Calculated properties

We ran RPBE on rescaled r2SCAN geometries on a free-standing 1.1 nm thick (100) film of CoSi (space group P213) (20 atomic layers, both faces Co/Si-terminated and cut 0.87 Å above the next Co/Si layer, with 5.2 N atoms/nm² adsorbed in an ordered layer on the top face, 300 K, current along the less conductive in-plane <100> axis) (remark: not checked against measurements; functionals differ widely on its moments) and found that its ballistic conductance per unit width G/W is 2.96 G₀/nm, its area-normalized ballistic conductance is 0.206 ×10¹⁵ S/m², its ballistic conductance per unit area normalised by its bulk value is 2.73, its conductivity ratio σ/σ_bulk assuming equal, constant relaxation times is 2.22, its percentage of ballistic conductance carried by majority-spin electrons is 55 % and its ballistic conductance normalised by that of the bare film for the same transport direction is 0.708.
When an ordered monolayer of the silanetriol C11H24O3Si (O-H* + R-Si(OH)3 → O-Si(OH)2R* + H2O, R = undec-10-enyl) on β-phase Si3N4(0001) (areal densities: OH 6.0 nm⁻², NH 6.0 nm⁻²) (4 molecules/nm², 2 per cell) is calculated with optB88-vdW on rev-vdW-DF2 geometries (remark: not checked against measurements; the silanes aren't cross-linked; the uncoated surface has a lower, rebuilt form), the reaction energy per molecule relative to the uncoated surface and gas-phase molecules (negative = favorable) is -1.44 eV.
When tetragonal (P42/nmc) ZrO2 with Ca on 6.25% of the cation sites and Ta on 12.5% of the cation sites (stress-free, one quasi-random Zr26Ta4Ca2O64 cell) is calculated with r2SCAN+rVV10, the crystal density is 6.476 g/cm^3.
When Ca on Bi's site in Aurivillius-phase SrBi2Ta2O9 (space group Cmc21) is calculated with DD-RSH-CAM (remark: set by a bond between the host's own atoms, which hardly bind the guest; this method missed its lab check), the transition level (+/-) above Ev is 1.43 eV and the transition level (+/-) below Ec is 3.00 eV.
We ran LAK ΔSCF on r2SCAN geometries on a Zn atom (neighbours O at 1.95, 1.99, 2.04 and 2.07 Å; nearest metal Zn at 2.81 Å; 2.44 Å from the defect) at interstitial H (charge +1; as a hydroxyl; nearest metals Zn at 2.4 Å, Zn at 2.4 Å, Zn at 2.5 Å, Zn at 2.5 Å and In at 3.0 Å) in a-InZnO (In:Zn = 1:3) (remark: not checked against measurements; a learned potential made the glass; includes a lasting rearrangement of the glass; without the cell's charged background, about 0.2 eV higher per unit of positive charge) and found that its Zn 2p BE shift vs. mean Zn BE of the defect-free film is 0.13 eV.
When the reaction O-H* + ZrCp(NMe2)3 → O-Zr(C5H5)(NMe2)2* + HNMe2 (first ligand exchange) on hydroxylated wurtzite ZnO(10-10) with 3.0 singly coordinated (terminal) OH, 3.0 bridging OH and 3.0 H2O per nm² (1.34 nm² simulation cell) is calculated with RPBE//r2SCAN+rVV10 (remark: not checked against measurements), the reactant adsorption energy (negative if bound) is 0.65 eV, the energy change on going from the separated reactants to the separated products is -0.28 eV, the reaction energy from separated reactants to adsorbed products, before desorption is 0.85 eV and the desorption energy of the gaseous product is -1.12 eV.
We ran HSE06-D3(BJ)//r2SCAN+rVV10 on the reaction O-H* + Ta(NMe2)5 → O-Ta(NMe2)4* + HNMe2 (first ligand exchange) on monoclinic ZrO2(-111) surface, hydroxylated to 2.3 terminal OH nm⁻² and 2.3 bridging OH nm⁻², with 2.3 H2O nm⁻² (1.33 nm² simulation cell) (remark: r2SCAN+rVV10 missed its lab check on barriers) and found that its activation energy from the adsorbed state is 0.18 eV, its ΔETS with reactants at infinite separation as reference is -0.97 eV and its ΔE‡_rev (adsorbed products) is 0.53 eV.
When interstitial Au in α-AlF3 (space group R-3c) (in the growth that favours it most, with chemical potentials relative to the elements of 0 eV for Au) is calculated with r2SCAN with HSE06 band edges (remark: a lower state may be missing; the guest may have taken a host atom's site; not checked against measurements), the ΔEf(q = -1) with the Fermi energy at the VBM is 14.03 eV.
When an O atom (bonded to 1 In and 2 Ga; 3.00 Å from the defect) at interstitial H (charge +1; as a hydroxyl; nearest metals Ga at 2.5 Å, Ga at 2.6 Å, In at 2.8 Å, Ga at 2.8 Å and Ga at 2.8 Å) in a-InGaO (In:Ga = 1:5) is calculated with DFT (r2SCAN) (remark: not checked against measurements; a learned potential made the glass; includes a lasting rearrangement of the glass; without the cell's charged background, about 0.2 eV higher per unit of positive charge; with the core hole its sign may differ), the initial-state contribution to the O 1s binding energy shift from the average over O atoms in the defect-free film is 0.20 eV and the initial-state O 1s core-level binding energy shift relative to the same atom in the defect-free structure is -0.07 eV.
We ran RPBE on r2SCAN geometries on Nb solute in titanium monosilicide (space group #62) (chemical potentials bounded by the elemental phases or spontaneous vacancy formation, competing compounds not considered) (remark: not checked against measurements; this route is in doubt) and found that its Ti-rich equilibrium activation enthalpy of interstitial diffusion, with its most stable site as the zero of energy is 6.20 eV and its Si-rich equilibrium activation enthalpy of interstitial diffusion, with its most stable site as the zero of energy is 7.68 eV.
We ran rev-vdW-DF2 on a 5-atom Au cluster on bare InP(110) (lowest form found, unreacted with the surface) (remark: the same calculation in r2SCAN+rVV10 missed its lab check; may include a change of the surface itself; rests on an intact structure that is metastable against reacting with the surface; the flat form isn't level) and found that its binding energy per atom relative to isolated adatoms (positive = bound) is 0.52 eV, its energy required to detach a single atom from the cluster onto the bare surface as an isolated adatom is 0.55 eV, its E_form per atom (vs. bulk metal) is 0.48 eV, its Eb/n relative to isolated gas-phase atoms (positive = bound) is 2.89 eV and its binding energy relative to separate adsorbed clusters of 3 and 2 atoms (positive if bound) is 0.17 eV.
When a free-standing (-111) slab of monoclinic (P21/c) ZrO2 with 6 cation layers (2 H2O per face per 44 Å² cell, 2 Gd_Zr and 1 O vacancy, second-layer cation dopants) is calculated with LDA on r2SCAN+rVV10 geometries (remark: not checked against measurements), the dopant solution energy (bixbyite Gd2O3 consumed, monoclinic ZrO2 formed) is 0.286 eV per Gd.
When ZrO2 in the monoclinic P21/c phase, Sc substituting on 6.25% of cation sites and H on 3.12% of anion sites (zero stress, one Zr30Sc2O62H2 special quasirandom structure (SQS)) is calculated with HSE06 on r2SCAN+rVV10 geometries (remark: not checked against measurements), the relative energy with respect to the ferroelectric Pca2_1 phase is -68.4 meV per formula unit.
We ran LAK with a full core hole on r2SCAN geometries on the O atom (of those within 4 Å) whose 1s level changes most at an O vacancy (charge +2) in amorphous In2O3 (a-In2O3) (remark: such values missed their lab check; a learned potential made the glass; some sites aren't minima in HSE06; some sites include a lasting rearrangement of the glass) and found that its arithmetic mean of the oxygen K-edge onsets of 29 sites (defined at 0.25 Mb, 1 eV spectral broadening, energy axis calibrated with the measured ZnO peak) is 531.13 eV, its lower end of the range of oxygen K-edge onsets across 29 sites (defined at 0.25 Mb, 1 eV spectral broadening, energy axis calibrated with the measured ZnO peak) is 530.49 eV, its max E_onset of the O K edge (29 sites, σ_abs = 0.25 Mb, broadening 1 eV, aligned to exp. ZnO peak) is 532.00 eV, its 1σ(E_onset) for O K-edge absorption over 29 sites is 0.38 eV, its onset energy E_onset of the O K absorption edge at 0.25 Mb (average of the 17 sites with a first coordination shell of 3 In, 1 eV broadening, calibrated against the measured ZnO peak) is 531.05 eV and its onset energy E_onset of the O K absorption edge at 0.25 Mb (average of the 11 sites with a first coordination shell of 4 In, 1 eV broadening, calibrated against the measured ZnO peak) is 531.21 eV.
We ran harmonic transition-state theory on r2SCAN+rVV10//rev-vdW-DF2 on AlH3F(a) → AlH3(a) + F(a) on RuAl(110)-Al/Ru (remark: the same calculation in rev-vdW-DF2 missed its lab check on barriers; the slab's lower magnetic state isn't used) and found that its log10(k1/s⁻¹), forward step, T = 200 °C is 8.3, its log10(k1/s⁻¹), forward step, T = 300 °C is 9.4, its log10(k1/s⁻¹), forward step, T = 400 °C is 10.1 and its lg(k_rev/s⁻¹) at 300 °C, site-normalised, unit coverages is 13.1.
When an In atom (bonded to 6 O; 3.41 Å from the defect) at an O vacancy (charge 0; the missing O was bonded to 3 In and 1 Zn; nearest metals In at 2.0 Å, In at 2.1 Å, In at 2.5 Å, Zn at 2.8 Å and In at 3.0 Å) in a-InZnO (In:Zn = 2:1) is calculated with LAK on r2SCAN geometries (remark: such values missed their lab check, which had only other elements; a learned potential made the glass; it may ionize in a larger cell), the C_Q(¹¹⁵In) is -159 MHz.
We ran DFT (r2SCAN) on a Ga atom (bonded to 5 O; to 4 O without the defect; 3.70 Å from the defect) at an O vacancy (charge 0; the missing O was bonded to 3 Ga; nearest metals Ga at 1.5 Å, Ga at 1.6 Å, Ga at 2.6 Å, Ga at 3.5 Å and Zn at 3.5 Å) in amorphous In-Ga-Zn oxide (In:Ga:Zn = 1:4:1) (remark: such values missed their lab check; a learned potential made the glass) and found that its ⁷¹Ga QCC (C_Q) is -31.9 MHz and its ηQ is 0.25.
We ran optB88-vdW//rev-vdW-DF2 on the reaction CH3* → CH2* + H* on Si-terminated CoSi2(111) precovered with 5.4 CH3 per nm² (periodic surface cell of 1.12 square nanometres) (remark: the same calculation in rev-vdW-DF2 missed its lab check on clean surfaces' barriers; the surface itself rearranges; counts from the reactant's rearranged layer) and found that its Ea of the reverse step, with the products adsorbed apart as the reference is 0.65 eV and its change in apparent activation energy relative to the clean surface, both measured from the gas phase is -0.08 eV.
We ran DFT (r2SCAN) on Zn2SnO4 (P4122) with a 6.25% Zr fraction on the Sn sublattice (7.7×10²⁰ cm⁻³) (periodic arrangement of neutral dopant atoms, cell size and shape as in the undoped r2SCAN bulk) (remark: not checked against measurements) and found that its mean linear eigenstrain of the cell is 0.043 %, its fractional change in the c lattice constant if the supercell were relaxed is 0.021 %, its strain normal to the c axis if the cell were allowed to relax is 0.055 %, its (Δa/a)/N_dopant is 0.56 Å³ and its theoretical strain-induced band-gap shift (dopant lattice strain only) is -0.005 eV.
We ran DFT-PBEsol on the band of the Hf-Cl stretch of Cl bonded to Hf (one mode per cell) at the reacting site after the step MoCl5 → MoCl4* + Cl* on HfO2(-111) (monoclinic, clean surface) (slab model with a cell area of 1.3 nm²) (remark: not checked against measurements; the product may have lower forms; less sure, as it couples to atoms that were held) and found that its IR intensity per cell with the field normal to the surface is 14 km/mol.
When gaseous MoCl5(thf) (name: pentachloro(tetrahydrofuran)molybdenum) is calculated with ωB97X-D3(BJ), the max. bond angle Cl-Mo-O is 180 °.
When Nb (space group Im-3m) (in tension along [111], other stresses relaxed) is calculated with DFT (r2SCAN), the lateral strain normal to both the tensile axis and [1-10] at 25% elongation is -6.8 % and the lateral strain normal to both the tensile axis and [1-10] at 27.5% elongation is -7.2 %.
When polar orthorhombic (Pca21) ZrO2 with Al on 6.25% of the cation sites and Ta on 6.25% of the cation sites ((001) film at 0% biaxial strain, one quasi-random Zr28Al2Ta2O64 cell, uniform polarization reversal through the tetragonal structure) is calculated with DFT-PBEsol (remark: the same calculation in r2SCAN+rVV10 missed its lab check; real films switch at far lower fields), the intrinsic Ec from the steepest slope of the path (forward) is 7.5 MV/cm and the homogeneous-switching coercive field from the path's steepest slope, backward is 8.1 MV/cm.
We ran hybrid DFT (HSE06) on the C-Mg pair (C_Al–Mg_Al) in alpha-alumina (space group #167) (charge +2, spin 1, about C1 symmetry, nucleus: O with 3 Al at 1.79 to 1.87 Å, 2.55 Å from the atom with the most spin) and found that its p-orbital spin population in the atom's PAW sphere is 0.051 electrons.
When W on In's site in InAl3P4 (space group P-43m) (an ordered alloy) is calculated with r2SCAN with HSE06 band edges (remark: spin-orbit coupling matters here, and is left out; less sure for a partly filled d or f shell; a charge may not be stable; the host's gap may be too narrow), the double donor level (2+/+) above Ev is 0.14 eV and the double donor level (2+/+) below Ec is 2.27 eV.
We ran r2SCAN+rVV10 on a surface F atom (bonded to Al, and to Si of the adsorbate; level with the adsorbate-free surface's top heavy atom) beside reacted SiH2Cl2 (split into ClH2Si (on Al and F) and Cl (on Al)) on F/AlN(0001) at θ = 0.75 F per surface Al (at a coverage of 1.00/nm²) (remark: the slab has an unscreened polarization field; other products may be lower) and found that its bond distance R(F–Al) is 1.87 angstrom and its interatomic distance of the F-Si bond (substrate to adsorbate) is 1.66 angstrom.
When the step Si3H8* + F* -> SiH3SiH2SiH2* + HF* on Si-terminated tetragonal MoSi2(112) at 14.5 F per nm² precoverage (periodic surface cell of 1.24 square nanometres) is calculated with RPBE//rev-vdW-DF2 (remark: the layer has a lower arrangement that the search missed; the barrier may be far too high, as the path may not begin at the reactant's lowest pose; the surface itself rearranges; the layer rearranges into a higher form than its reference, and a lower one may exist; may include a further rebuilding of the surface), the change in apparent activation energy relative to the clean surface, both measured from the gas phase is 2.41 eV.
When the aqueous equilibrium [GeF(H2O)2]⁺ + H2O ⇌ [GeF(OH)(H2O)2] + H⁺ is calculated with ωB97M-V/C-PCM//B3LYP-D4 with no outer waters and a literature proton hydration energy (remark: the same calculation in ωB97M-V/SMD missed its lab check), the acidity constant pK_a at 25 °C is -7.8.
We ran PBEsol on r2SCAN geometries on vacancy-assisted Zn migration in hafnium carbide (space group #225) (substitutional on the C site, paired with a C vacancy, chemical potentials limited by the elemental phases or spontaneous vacancy formation, competing compounds neglected) (remark: the same calculation in r2SCAN missed its lab check; diffusion in real samples may be far faster) and found that its diffusion activation energy at the equilibrium vacancy concentration under Hf-rich conditions is 3.56 eV and its diffusion activation energy at the equilibrium vacancy concentration under C-rich conditions is 4.78 eV.
When the elementary step (CH3)2NNH2* → N(CH3)2* + NH2* over Rh(111) in the presence of 3.0 preadsorbed PF3 species per nm² (periodic surface cell of 1.01 square nanometres) is calculated with rev-vdW-DF2 (remark: the layer rearranges into a higher form than its reference, and a lower one may exist), the transition-state N–N bond length for the bond being broken is 2.48 angstrom, the imaginary frequency of the transition state (magnitude, rigid slab) is 115 cm^-1, the net Bader charge of the adsorbate at the transition state is -0.05 e and the zero-point vibrational energy correction to the forward reaction barrier is -0.17 eV.
When F on O's site next to a vacancy of O in HfSiO4 (space group I41/amd) (charge 0, spin 1/2, about Cs symmetry, nucleus: O with 1 Si at 1.63 Å and 2 Hf at 2.13 to 2.24 Å, 2.97 Å from the atom with the most spin) is calculated with DD-PBE0 on HSE06 geometries (remark: this charge is never the stable one; the sign means little, as η is near 1), the e²qQ/h for ¹⁷O is -2.91 MHz.
When an In atom (bonded to 6 O; 2.98 Å from the defect) at interstitial H (charge +1; as a hydroxyl; nearest metals Ga at 2.3 Å, In at 2.6 Å, In at 2.6 Å, Ga at 2.7 Å and Ga at 2.7 Å) in amorphous In-Ga oxide (In:Ga = 1:2) is calculated with DFT (r2SCAN) (remark: not checked against measurements; a learned potential made the glass; without the cell's charged background, about 0.2 eV higher per unit of positive charge; with the core hole its sign may differ), the initial-state contribution to the In 1s binding energy shift from the average over In atoms in the defect-free film is 0.22 eV and the initial-state In 1s core-level binding energy shift relative to the same atom in the defect-free structure is 0.04 eV.